MS0 gives a neutral Ca-site vacancy in calcium palladium silicide (Ca2Pd3Si) in R-3m, rhombohedral (24-atom cell, from the pure elements) (remark: doubtful: it includes the strain energy of another functional's geometry) a formation enthalpy of 1.42 eV.
HSE06 hybrid DFT predicts that a neutral Y-on-Hf antisite in Y2HfZrN4 in P2/m (32-atom cell, from the pure elements) (remark: doubtful: it includes the strain energy of another functional's geometry) has a formation enthalpy of 0.04 eV.
HSE06 hybrid DFT predicts that neutral Zn on the Mg site (next to 1 Ga, 10 Mg and 1 Zn) in Mg14ZnGa intermetallic in P-6m2, hexagonal (48-atom cell, from the pure elements) (remark: doubtful: it includes the strain energy of another functional's geometry) has a formation enthalpy of 0.02 eV.
optB86b-vdW predicts that neutral Cd on the Sn site (site 2 of 3) in cadmium tin oxide (CdSn3O4) in P21/m, monoclinic (32-atom cell, from the pure elements) (remark: doubtful: it includes the strain energy of another functional's geometry) has a formation enthalpy of 1.90 eV.
PET-OMat-S (machine-learned potential) predicts that neutral Mn on the Co site in V6MnCo intermetallic in P4/mmm, tetragonal (32-atom cell, from the pure elements) has a formation enthalpy of -0.18 eV.
rVV10 gives neutral P on the Te site in UPTe in I4/mmm, tetragonal (30-atom cell, from the pure elements) (remark: doubtful: it includes the strain energy of another functional's geometry) a formation enthalpy of 0.32 eV.
MACE-MPA-0 (machine-learned potential) predicts that a neutral Se-site vacancy (3-fold site) in barium copper selenide (BaCu4Se3) in Cmcm, orthorhombic (32-atom cell, from the pure elements) has a formation enthalpy of 2.13 eV.
r2SCAN meta-GGA gives a neutral N-site vacancy (next to 1 Al and 3 Ga) in gallium aluminum nitride (Ga5AlN6) in C222, orthorhombic (24-atom cell, from the pure elements) a formation enthalpy of 4.52 eV.